Calculated properties

Calculations on a two-dimensional crystal of Bi$_{2}$Te$_{3}$ with DFT (LDA) yield an ionization energy of 5.4 eV.
With DFT-HSE06, we obtain for a (100) slab of OZn (I4/m) (t$_{film}$ = 8.2 Å) a calculated smallest direct gap of 3.132 eV. In experiments on bulk OZn (P63mc), the band gap is 3.2 eV (300 K).
Calculations on a (010) slab of HfNiSi$_{3}$Ti (Amm2) (t$_{film}$ = 3.7 Å) with DFT-r2SCAN yield a net moment of 0.3 μB/atom.
With DFT-r2SCAN, we obtain for a (001) film of Sc2TaNbGe2 (about 15 Å thick) a density of states within about 0.2 eV of the Fermi level of 0.817 states/eV per atom.
Calculations on GeMn$_{6}$Si$_{3}$ (R3m) with SCAN+rVV10 yield a net moment of 1.6 μB/atom.
With DFT-HSE06, we obtain for a (110) slab of Mo$_{2}$RhV$_{3}$ (P4/mmm) (t$_{film}$ = 6.4 Å) (remark: doubtful: it includes the strain energy of another functional's geometry) a surface energy of 3.0 J/m2.
With PET-OMat-S (machine-learned potential), we obtain for Ga$_{5}$Sb$_{3}$Se$_{3}$ (Pmm2) an energy of formation of -0.3 eV/atom.
With r2SCAN+rVV10, we obtain for Zn substituting for Pt (site 3 of 3) in PtS (P42/m) (1 in 16) a calculated widest gap near the Fermi level of 0.607 eV and a calculated gap between filled and empty levels of 0.607 eV. Experiment gives undoped PtS (P42/mmc) a band gap of 0.64 eV (thermal gap).
Calculations on a (100) surface slab of Hf$_{4}$Se (film thickness ~8 Å) with DFT (LDA) yield a density of states within about 0.2 eV of the Fermi level of 1.204 states/eV per atom.
Calculations on orthorhombic Ti₂NbHfO₈ (Pmm2, no. 25) with BEEF-vdW yield a density of states within about 0.4 eV of the Fermi level of 0.466 states/eV per atom.
With HISS, we obtain for a neutral cobalt vacancy defect in Co$_{2}$CuTa (P4/mmm) (supercell of 32 atoms) a density of states within about 0.4 eV of the Fermi level of 0.262 states/eV per atom.
Calculations on a neutral barium vacancy defect in AsBaNb (P4/nmm) (24-atom supercell, elemental reference states) with r2SCAN+D3(BJ) yield a defect formation energy of 2.5 eV.
Calculations on a neutral gallium antisite on the phosphorus site (site 2 of 2) in Al$_{5}$GaP$_{3}$Sb$_{3}$ (Pmm2) (24-atom supercell, elemental reference states) with DFT (LDA) (remark: doubtful: it includes the strain energy of another functional's geometry) yield a defect formation energy of 2.6 eV.
Calculations on a (100) slab of tetragonal ClOY (t$_{film}$ = 5.8 Å) with DFT-r2SCAN yield an electron affinity of 1.8 eV.
With HSE12, we obtain for a sheet of SnTeS4 (C2/m) (1 layer) a calculated band gap of 1.6 eV.
Calculations on GaLa$_{5}$Se$_{4}$ (I4/m) with DFT-PBEsol yield an energy of formation of -1.7 eV/atom.